When rhombohedral Ba2S6TiZr in R-3m is calculated with HSE06 + SOC, the undoped Seebeck coefficient with scattering by density of states (300 K) is -924 μV/K. When monoclinic Cu2MnPd6 in C2/m is calculated with r2SCAN + SOC, the orbital moments (spins along [0.34 0 1], Mn) is 0.013 μB, the orbital moments (spins along [0.34 0 1], Cu) is 0.002 μB and the orbital moments (spins along b, Mn) is 0.017 μB. When tetragonal AcAl4PtSi2 in P4/mmm is calculated with DFT (r2SCAN), the field gradient Vzz (Pt) is 7.96 ×10²¹ V/m² and the field gradient's asymmetry (Pt) is 0.00. We ran DFT (r2SCAN) on tetragonal NiPtRhRu in I-4m2 and found that its quadrupole coupling size (Ru) is 6.81 MHz, its highest NQR line (Ru) is 2.04 MHz, its field gradient Vzz (Pt) is 1.99 ×10²¹ V/m² and its field gradient's asymmetry (Pt) is 0.07. When mobile holes (h⁺) in monoclinic BiSb3Te6 in Cm is calculated with HSE06 + SOC, the highest power factor over relaxation time (900 K) is 54 ×10¹⁰ W/(m K² s). We ran r2SCAN shifted to the HSE06 gap on monoclinic BaF5Pd in C2/c and found that its Abbe number is 4.0. We ran r2SCAN + SOC on tetragonal EuFI in P4/nmm and found that its orbital moments (spins along c, Eu) is -0.009 μB, its orbital moments (spins along c, I) is 0.004 μB and its orbital moments (spins along a, Eu) is -0.004 μB. When orthorhombic Fr2HgSe2 in Pbam is calculated with r2SCAN+rVV10, the field gradient Vzz (Hg) is -72.6 ×10²¹ V/m², the field gradient's asymmetry (Hg) is 0.00, the quadrupole coupling size (Hg) is 680 MHz and the highest NQR line (Hg) is 340 MHz. We ran r2SCAN + SOC on tetragonal In2O6W in P42/mnm and found that its undoped Seebeck coefficient (900 K) is -748 μV/K. We ran r2SCAN with HSE06 band edges on an Al(Ti) center in tetragonal O3PbTi in P4mm (in the growth that favours it most) (remark: further charges may be stable) and found that its formation energy with Fermi level in mid gap is 0.17 eV. When tetragonal CuIn2PSe2 in I-4m2 is calculated with r2SCAN+rVV10, the rms displacement at 298 K (Se, c) is 0.109 Å and the rms displacement at 298 K (Se, perpendicular to c) is 0.108 Å. When trigonal Nd2O2Se(0001) on top of monoclinic BiSe2(10-1) is calculated with r2SCAN+rVV10 with HSE06 band edges (remark: 4f levels left out), the valence offset (film less substrate) is 0.16 eV and the conduction offset (film less substrate) is 2.44 eV. When orthorhombic BaCuScSe3 in Cmcm is calculated with HSE06 + SOC, the undoped Seebeck coefficient with scattering by density of states (600 K) is -9 μV/K. We ran DFT (r2SCAN) on V3ICl7 in P3m1 and found that its Curie Weiss temperature is 77 K. When triclinic C12H10Cl2HgN4 in P-1 is calculated with r2SCAN+rVV10, the field gradient Vzz (Hg) is -37.8 ×10²¹ V/m², the field gradient's asymmetry (Hg) is 0.29, the quadrupole coupling size (Hg) is 354 MHz and the highest NQR line (Hg) is 179 MHz. We ran DFT (r2SCAN) on the 193Ir Mössbauer spectrum of VIrP in Pnma and found that its quadrupole splitting (Ir) is -0.90 mm/s, its field gradient Vzz (Ir) is -5.69 ×10²¹ V/m² and its field gradient's asymmetry (Ir) is 0.41. When thenardite (Na2O4S) (at 300 K) is calculated with DFT (r2SCAN), the lattice thermal conductivity (a) is 1.8 W/(m K), the lattice thermal conductivity (b) is 2.0 W/(m K) and the lattice thermal conductivity (c) is 2.6 W/(m K). We ran r2SCAN+U on monoclinic O9P3W in Cc (at 300 K) and found that its lattice thermal conductivity within one 100 nm grain (a) is 1.1 W/(m K) and its lattice thermal conductivity within one 100 nm grain (c) is 1.1 W/(m K). When Ce2NiSe4 in P21/m is calculated with DFT (r2SCAN), the mean Bader charge (Ce) is 1.79 e, the mean Bader charge (Ni) is 0.29 e and the mean Bader charge (Se) is -0.97 e. When monoclinic Cr2Se4Zr in C2/m is calculated with r2SCAN + SOC, the orbital moments (spins along [1 0 −0.38], Zr) is -0.021 μB and the orbital moments (spins along b, Zr) is -0.014 μB. We ran DFT (r2SCAN) on monoclinic Ir2La8PtRu in P2/m and found that its field gradient Vzz (Ir) is -15.3 ×10²¹ V/m² and its field gradient's asymmetry (Ir) is 0.85. We ran DFT (r2SCAN) on tetragonal Ge3Sr in I4/mmm and found that its daylight through a 10 nm film is 24 %. When triclinic O9P2Ti2 in P-1 (at 600 K) is calculated with DFT (r2SCAN), the frequency below which heat is carried (50%) is 65 cm-1 and the frequency below which heat is carried (90%) is 360 cm-1. When trigonal Co2Ge2ScY in P-3m1 is calculated with r2SCAN + SOC, the orbital moments (spins along c, Y) is -0.007 μB, the orbital moments (spins along c, Sc) is -0.008 μB, the orbital moments (spins along c, Co) is 0.050 μB, the orbital moments (spins along a, Y) is -0.016 μB and the orbital moments (spins along a, Sc) is -0.006 μB.